{"compound": "BeCl2", "space_group": "R3m", "system": "(02-21) surface", "method": "r2SCAN+rVV10", "remark": "may be polar", "surface energy [J/m²]": 0.10}
{"compound": "monoclinic rubidium cobalt selenide (RbCoSe2)", "space_group": "C2/c", "system": "(130) surface", "method": "r2SCAN+rVV10", "surface energy [J/m²]": 0.28}
{"compound": "MoTe2", "space_group": "P21/m", "system": "(001) surface", "method": "r2SCAN+D4", "surface energy [J/m²]": 0.15}
{"compound": "MgScInS4", "space_group": "P2/c", "system": "(11-1) surface", "method": "r2SCAN+rVV10", "surface energy [J/m²]": 0.71}
{"compound": "monoclinic TiSi2O6(111) surface", "space_group": "C2/m", "method": "r2SCAN", "surface energy [J/m²]": 1.18}
{"compound": "Ni8Si", "space_group": "I4/mmm", "system": "(411) surface", "method": "r2SCAN", "surface energy [J/m²]": 2.34}
{"compound": "orthorhombic tungsten cobalt boride (W3CoB3)", "space_group": "Cmcm", "system": "(131) surface, non-spin-polarized", "method": "r2SCAN", "surface energy [J/m²]": 3.38}
{"compound": "Ga4Al2SbAs5", "space_group": "P3m1", "system": "(10-11) surface", "method": "r2SCAN+rVV10", "surface energy [J/m²]": 0.86}